At the r²SCAN level, zirconium on the hafnium site (ZrHf) in intermetallic HfNb2Mo (F-43m) (1 out of 8) shows a lattice constant a of 6.615 Å, a mean distance from the doped site to its 8 nearest neighbours of 2.852 Å and a change in volume per atom of 0.103 %.

According to r²SCAN, Sr2AgCu3P4 (strontium silver copper phosphide) (P-4m2) has a lattice constant a of 4.224 Å and a lattice constant c of 9.885 Å.

At the r²SCAN level, copper on the gold site (CuAu) (next to 11 Au, 1 Pt and 1 Sr) in intermetallic SrPtAu11 (P-1) (1 out of 22) shows a lattice constant a of 5.668 Å, a lattice constant b of 7.155 Å, a lattice constant c of 7.238 Å and a change in volume per atom of -0.378 %.

According to HSE, In2 S2 Se1 (I4_1md) has a lattice constant a of 7.430 Å and a lattice constant c of 11.49 Å.

At the r²SCAN level, germanium on the gallium site (GeGa) in intermetallic MnRuCoGa (F-43m) (1 out of 8) (remark: doubtful) shows a lattice constant a of 5.865 Å, a mean distance from the doped site to its 8 nearest neighbours of 2.503 Å and a change in volume per atom of 1.253 %.

At the r²SCAN level, gallium on the tin site (GaSn) in SnSi7 (tin silicide) (I-42m) (1 out of 4) shows a lattice constant a of 5.539 Å, a lattice constant c of 11.13 Å, a mean distance from the doped site to its 4 nearest neighbours of 2.416 Å and a change in volume per atom of -1.358 %.

According to r2SCAN+D3(BJ), Fe substituting for Nb in TaNbMo2S8 (Pmm2) (1 in 4) has a lattice constant a of 3.233 Å, a lattice constant b of 12.14 Å, a lattice constant c of 5.598 Å, a mean distance from the doped site to its 6 nearest neighbours of 2.319 Å and a change in volume per atom of -0.741 %.

According to r²SCAN, germanium on the silicon site (GeSi) (4-fold site) in Zr2NiSi2 (zirconium nickel silicide) (C2/m) (1 out of 12) has a lattice constant a of 9.814 Å, a lattice constant b of 3.895 Å, a lattice constant c of 9.518 Å, a mean distance from the doped site to its 4 nearest neighbours of 2.430 Å and a change in volume per atom of 0.481 %.

At the GGA-PBEsol level, intermetallic IrCo3Ni (R3m) shows a lattice constant a of 2.557 Å, a lattice constant c of 30.32 Å, a density of 12.41 g/cm³, a mean distance to the nearest neighbour of 2.467 Å and a shortest distance between two atoms of 2.439 Å.

At the r²SCAN level, Pb substituting for Ga (site 3 of 5) in Ga5AlP4As2 (Pm) (20% Pb) shows a lattice constant a of 6.866 Å, a lattice constant b of 3.983 Å, a lattice constant c of 9.945 Å, a mean distance from the doped site to its 4 nearest neighbours of 2.698 Å and a change in volume per atom of 7.415 %.

At the r²SCAN level, copper on the zinc site (CuZn) in Cd2HgZnTe4 (cadmium mercury zinc telluride) (Amm2) (1 out of 4) shows a lattice constant a of 4.535 Å, a lattice constant b of 9.099 Å, a lattice constant c of 12.88 Å, a mean distance from the doped site to its 4 nearest neighbours of 2.617 Å and a change in volume per atom of -1.062 %.

According to GGA-PBEsol, tin on the magnesium site (SnMg) in intermetallic Mg2GdAg (I4/mmm) (1 out of 16) has a lattice constant a of 4.943 Å, a lattice constant c of 7.023 Å, a mean distance from the doped site to its 8 nearest neighbours of 3.056 Å and a change in volume per atom of 0.587 %.